First-principles data

HSE06 run on CsCu3S2 (space group P-3m1, no. 164), neutral Cu-on-S antisite (CuS), 36-atom cell (remark: doubtful) finished: computed maximum bandgap in the neighbourhood of the Fermi energy = 1.240 eV